Simulation summary

Calculations on a Be substitutional on Al (Be$_{\mathrm{Al}}$) in AlN (charge 0, C3v symmetry) with HSE06 at r2SCAN's lattice yield a mean distance from Be to 3 N neighbours (for the defect's Be) of 1.720 Å.